DFT results

According to DFT (PBEsol), BaSO3 (space group P21/m) (on the lattice of PbSO3) has a total (electronic + ionic) dielectric constant of 7.6.

According to PBE+D3(BJ), MoSSe (space group P-3m1) has a total (electronic + ionic) dielectric constant of 13.9.

At the DFT (PBE) level, alpha-Al2O3 ((0001)-plane biaxial strain: -1.2%) shows a total (electronic + ionic) dielectric constant of 10.3. In the lab, unstrained Al2O3 (R-3c) shows a static permittivity of 9 (ceramic, 95% density).

According to DFT (PBEsol), CdMgSe4Zn2 (space group Cm) (remark: doubtful) has a total (electronic + ionic) dielectric constant of 9.6.

At the DFT (PBEsol) level, H2KO3PS (space group Cm) shows a total (electronic + ionic) dielectric constant of 6.9.

At the DFT (PBEsol) level, 4H-CSi (space group P6_3mc) (relaxed at 12 GPa from form 1 of P63mc) shows a total (electronic + ionic) dielectric constant of 10.4. Measurements on CSi (4H, P63mc) at ambient pressure find a static permittivity of 9.66 (300 K).

At the DFT (PBEsol) level, CsO8P2Sb (space group P-3) shows a total (electronic + ionic) dielectric constant of 7.2.

At the DFT (PBE) level, O2Zr (space group Pca2_1) shows a total (electronic + ionic) dielectric constant of 28.7. As measured, O2Zr (phase not stated) has a static permittivity of 25 (gate dielectric).